Computed values

[WC] ε1-Cu3Ge (space group Pmmn), (100) surface, 10.4 Å film: density of states within about 0.2 eV of the Fermi level = 0.349 states/eV per atom
[r2SCAN meta-GGA] HfZr3Pd2 (110) (space group #99), film 9.3 angstroms in thickness: density of states within about 0.2 eV of the Fermi level = 0.838 states/eV per atom
[vdW-DF3-opt1] Zr2Ti2C3 (space group C2/m), (010) surface, 8.1 Å film: density of states within about 0.2 eV of the Fermi level = 0.699 states/eV per atom
[r2SCAN meta-GGA] Ta4WCr (110) (space group #123), film 6.7 angstroms in thickness: density of states within about 0.2 eV of the Fermi level = 1.149 states/eV per atom